Task: estimate the r2SCAN result for Te on Si's site at the coherent twin boundary on (111) in SiC [F-43m] (a rotation twin, charge 0) (remark: not checked against measurements; the reference site may not be converged; the charge may not stay on the guest; a lower structure may be missing).
Answer: segregation energy at the site closest to the fault plane (negative = bound) 0.308 eV, E_seg at the most stable site near the fault, negative for binding 0.168 eV and change in fault energy per 1% of sites, estimated for a dilute random solid solution 20.4 mJ/m²

Task: estimate the ωB97X-D3(BJ) result for gaseous MoO⁺ (quartet, cation of: molybdenum monoxide) (remark: a ground state's spin is unsure).
Answer: zero-point vibrational energy (ZPVE) 0.070 eV and harmonic frequency 1121 cm-1

Task: estimate the ωB97M-V//ωB97X-D3(BJ) result for gaseous ReO⁺ (cation of: rhenium monoxide) (remark: a ground state's spin is unsure).
Answer: multiplicity of the electronic ground state 5

Task: estimate the scalar-relativistic r2SCAN result for an isolated pair of neutral Te and Ba atoms (lowest electronic state found, spin-unrestricted).
Answer: ⟨S^2⟩ at 0.35 Å separation 2.00, ⟨S^2⟩ at 0.4 Å separation 2.01, ⟨S^2⟩ at 0.45 Å separation 2.00, ⟨S^2⟩ at 0.5 Å separation 2.01, ⟨S^2⟩ at 0.6 Å separation 3.01 and ⟨S^2⟩ at 0.7 Å separation 0.00

Task: estimate the LAK on r2SCAN geometries result for an O atom (bonded to 3 In; 3.42 Å from the defect) at an O vacancy holding one H (charge +1; as H on metal; the missing O was bonded to 4 In; nearest metals In at 2.2 Å, In at 2.2 Å, In at 2.5 Å, In at 3.1 Å and Zn at 3.4 Å) in amorphous In-Ga-Zn oxide (In:Ga:Zn = 10:1:1) (remark: such values missed their lab check; a learned potential made the glass).
Answer: ¹⁷O QCC (C_Q) 5.80 MHz

Task: estimate the HSE06 ΔSCF on r2SCAN geometries result for an O atom (neighbours Ga at 1.81 Å (which has 4 O), Ga at 1.86 Å (3 O), In at 2.14 Å (6 O); 3.06 Å from the defect) at an O vacancy (charge 0; the missing O was bonded to 1 Ga and 2 Zn; nearest metals Ga at 1.4 Å, Zn at 1.8 Å, Ga at 2.9 Å, Zn at 3.1 Å and Ga at 3.8 Å) in a-InGaZnO4 (low density, 5.53 g/cc) (remark: not checked against measurements; a learned potential made the glass).
Answer: XPS chemical shift ΔE_b of the O 1s level relative to its mean in the defect-free film -0.40 eV

Task: estimate the PBE0-D3(BJ) result for the gas-phase reaction Ru(tfac)2 → Ru(tfac) + tfac (tfac: trifluoroacetylacetonato) (remark: not checked against measurements; a ground state's spin is unsure).
Answer: BDE_298 443.3 kJ/mol and entropy of reaction at 298 K and 1 bar 220 J/(mol K)

Q: What does r2SCAN+rVV10 give for a surface Al atom (bonded to 6 Ru and 3 Al, and to Cl of the adsorbate; level with the adsorbate-free surface's top heavy atom) beside reacted AlCl3 (split into AlCl2 (on Ru) and Cl (on Al and Ru)) on bare RuAl(110) (coverage 1.00 per nm²) (remark: other products may be lower)?
A: The shortest Al–Ru bond length is 2.52 angstrom, the maximum bond distance r_max(Al–Ru) is 2.69 angstrom, the d_min(Al–Al) is 2.85 angstrom, the longest Al–Al bond length is 3.01 angstrom and the r(Al_surf–Cl_ads) is 2.42 angstrom.

Task: estimate the r2SCAN+rVV10 result for the reaction OMe* → H2C=O* + H* (ligand's decomposition on a metal; following MeOH → OMe* + H) on adsorbate-free Mo(110) (surface cell area 1.12 nm²).
Answer: zero-point energy difference between transition state and initial state -0.19 eV and zero-point correction to ΔE_rxn -0.15 eV

Task: estimate the CCSD(T)//ωB97X-D3(BJ) result for gaseous Zn(SMe)2 (name: bis(methanethiolato)zinc) (remark: not checked against measurements).
Answer: vertical ionization potential 8.97 eV, adiabatic IP 8.75 eV, adiabatic electron affinity (AEA) 0.59 eV and vertical photodetachment energy of the anion 1.63 eV

Q: What does dielectric-dependent range-separated hybrid r2SCAN give for N adatom on a freestanding 2H-WS2 monolayer?
A: The ground-state charge for electron chemical potential at midgap is 0.00 e, the most positive thermodynamically stable charge is 1 e and the lower end of the range of stable charges is -1 e.

Task: estimate the PBEsol + SOC + Landauer transport result for the bcc Mo(110) / bcc W(110) junction (the lowest in energy of 3 small samples, listed from the bottom up, strained by up to 0.3%, close-packed rows parallel, with about 50% of the atoms exchanged at random between the two interfacial planes) (remark: the same calculation in r2SCAN missed its lab check on sharp joins of pure metals; the mixing is imposed, and needn't be stable).
Answer: RA product 0.326 fΩ m², mean probability of electron backscattering into the lower Mo for incidence from that side 39.6 %, mean probability of electron backscattering into the upper W for incidence from that side 6.33 % and areal Landauer conductance 0.7042 ×10¹⁵ S/m²

Q: What does r2SCAN+rVV10 give for an unsupported 3-cation-layer (111) slab cleaved from ferroelectric o-ZrO2 (Pca21) (top and bottom surfaces each with 4 adsorbed H2O per 46 Å² cell, polar direction c) (remark: not checked against measurements; some molecules are loosely bound and turn easily; sensitive to the arrangement of H)?
A: The vacuum level (VL) offset of the +P face with respect to the −P face is -0.50 eV and the ionisation potential shift relative to the clean slab (measured from the bulk valence band maximum, averaged over the two faces) is -1.47 eV.

Q: What does PBEsol on HSE06 geometries give for a Ru-for-Hf substitution (Ru_Hf) in monoclinic hafnium(IV) oxide (charge -1, spin 1/2, about C1 symmetry, nucleus: Hf with 7 O at 2.04 to 2.25 Å, 3.32 Å from the atom with the most spin)?
A: The atomic spin population (Voronoi partitioning) is 0.002 electrons.

Task: estimate the PBE0-D3(BJ)//ωB97X-D3(BJ) result for gaseous ScBr (name: scandium monobromide) (remark: not checked against measurements).
Answer: vertical photodetachment energy of the anion 1.17 eV

Task: estimate the LAK on r2SCAN geometries result for an O atom (bonded to 1 In, 1 Ga and 1 Zn; 2.80 Å from the defect) at an O vacancy (charge +2; the missing O was bonded to 4 In; nearest metals In at 2.1 Å, In at 2.5 Å, In at 2.6 Å, In at 2.7 Å and Zn at 3.6 Å) in amorphous indium gallium zinc oxide with an atomic ratio of In:Ga:Zn = 2:1:1 (remark: such values missed their lab check; a learned potential made the glass).
Answer: ¹⁷O QCC (C_Q) 3.35 MHz